First-principles data

r2SCAN + spin-orbit coupling gives ZnLi₂Ge (F4̄3m) a SOC-induced split-off energy of the valence band of 0.19 eV, a magnitude of the valence-band spin splitting of 0.00 meV and a conduction band spin-splitting energy of 0.00 meV.

r²SCAN predicts that Ag2S2O7 (P-1) has a m*_DOS (electrons) of 0.51 mₑ, a conduction-band effective DOS at 300 K of 9e+18 cm^-3, an energy difference between the first and second conduction bands of 1.90 eV, a hole mass of 6.2 mₑ, a hole density-of-states effective mass of 8.4 mₑ and a VB effective density of states at 300 K of 6.1e+20 cm^-3.